HSE gives Lu3InCr6O24 (space group C2) a calculated electronic band gap of 3.32 eV.
QSGW gives cubic copper vanadium selenide (Cu3VSe4) (space group P-43m, No. 215) a calculated electronic band gap of 1.63 eV.
r²SCAN predicts that YV3O9 (space group C2/c) has a calculated electronic band gap of 3.14 eV.
r²SCAN predicts that orthorhombic Ta4BeSi3As4 (space group Amm2, No. 38) has a calculated electronic band gap of 0.00 eV.
GGA-PBEsol predicts that ScIn3S6 (space group R3) has a calculated electronic band gap of 1.44 eV.
HSE predicts that rhombohedral NaNbTeO6 (space group R3, No. 146) has a calculated electronic band gap of 3.66 eV.
GW (G₀W₀@HSE06) predicts that Ca2Zn2As2Te (space group R-3m) (start: HSE06) has a calculated electronic band gap of 1.66 eV.
r²SCAN0 gives zircon-type ScAsO4 (space group I41/amd) a calculated electronic band gap of 7.49 eV.